bare a-HfO$_{2}$ modified by 2:1 Cl-for-O replacement (2.5/nm²), recoil ejection of HfCl4 from the surface, kick along the outward normal to the group HfCl4 as a whole with ligands that it shared with its neighbours, which has 2 Hf-O and 4 Cl-Hf bonds to the surface and whose Hf lies 2.38 Å below the highest atom, 1.19 nm² cell at 0 K, one trajectory after a recoil of 12.88 eV; r2SCAN molecular dynamics (remark: may be off, as the trajectory didn't conserve energy well; a learned potential made the glass); magnetic moment within the HfCl4's atomic spheres (at 20.04 fs) 0.00 μB; magnetic moment within the HfCl4's atomic spheres (at 41.04 fs) 0.00 μB; magnetic moment within the HfCl4's atomic spheres (at 71.04 fs) 0.00 μB; magnetic moment within the HfCl4's atomic spheres (at 107.04 fs) 0.00 μB; magnetic moment within the HfCl4's atomic spheres (at 155.04 fs) 0.00 μB; magnetic moment within the HfCl4's atomic spheres (at 215.04 fs) 0.00 μB